First-principles data

Crystal & Symmetry & Case & Functional & Remark & Result \\
\hline
cubic MgZn3Se4 & P-43m & As_{i} defect, an ordered alloy & DFT-r2SCAN & - & net atomic charge of As from Bader analysis, defect charge state +1 0.04 e; net atomic charge of As from Bader analysis, defect charge state 0 -0.32 e; net atomic charge of As from Bader analysis, defect charge state -1 -0.68 e \\
WO3 & P21/c & interstitial As & DFT-r2SCAN & - & net atomic charge of As from Bader analysis, defect charge state +5 2.81 e \\
tetragonal HfSiO4 & I41/amd & As_{i} defect & DFT-r2SCAN & - & net atomic charge of As from Bader analysis, defect charge state +5 2.84 e; net atomic charge of As from Bader analysis, defect charge state +3 1.73 e; net atomic charge of As from Bader analysis, defect charge state +1 0.52 e; net atomic charge of As from Bader analysis, defect charge state -1 -0.58 e; net atomic charge of As from Bader analysis, defect charge state -3 -1.52 e; net atomic charge of As from Bader analysis, defect charge state -5 -1.63 e \\
monoclinic Al7BN8 & Cm & As_{N} defect, an ordered alloy, on the 2a site with 1 B + 3 Al neighbours at a mean 1.83 Å & DFT-r2SCAN & this charge state isn't settled; may be far off, from a poor partition & net atomic charge of As from Bader analysis, defect charge state +6 1.33 e; net atomic charge of As from Bader analysis, defect charge state +2 -1.13 e; net atomic charge of As from Bader analysis, defect charge state +1 -1.51 e; net atomic charge of As from Bader analysis, defect charge state 0 -1.96 e; net atomic charge of As from Bader analysis, defect charge state -2 -1.98 e \\